Calculated properties

* Zn$_{2}$NiCa (010) (space group Cmcm, No. 63), no spin: DFT (r2SCAN) electron work function 2.5 eV
* In$_{26}$Zr (301) (space group I4/mmm, No. 139): DFT (PBEsol) electron work function 4.0 eV